formula, method, remark, breaking C–C bond length in the transition state [Å], "imaginary frequency of the transition state (magnitude, rigid slab) [cm-1]", net Bader charge of the adsorbate at the transition state [e], zero-point energy correction to the forward activation energy [eV]
reaction cyclo[CCCHCHCHCH]* → CCHCHCHCHC* on Mo/Si-terminated tetragonal MoSi2(110), rev-vdW-DF2, -, 2.60, 151, -2.42, -0.14
elementary step CH2CH2C(O)CHCCCH* + * → CH2CH2CO* + CHCCCH* on Ir(100), rev-vdW-DF2, "close to its periodic image, so may depend on the cell's size; the barrier may be too low, as DFT didn't follow the whole path", 1.99, 309, -0.93, -0.05
elementary step CH3CH* + * → CH3* + CH* on Rh(100), rev-vdW-DF2, -, 1.93, 528, -0.32, -0.05
CHCCHCO* fragmentation step giving CHCCH* + CO* on a RuAl(110) slab with an Al/Ru mixed termination, rev-vdW-DF2, -, 1.81, 281, -1.31, -0.06